| Formula | System | Method | q_IAO(Sb) [e] | Intrinsic atomic orbital charge on the ethylenediaminetetraacetate ligand [e] | Partial charge on the most positive H atom from intrinsic atomic orbital analysis [e] |
|---|---|---|---|---|---|
| aqueous [Sb(C10H13N2O8)] | roughly square pyramidal, singlet, ligand bound by 2 amine N and 3 carboxyl O, protonated at carboxyl O; ligand, in any protonation state: ethylenediaminetetraacetate | ωB97M-V/SMD//B3LYP-D4 with no outer waters | 1.55 | -1.55 | 0.438 |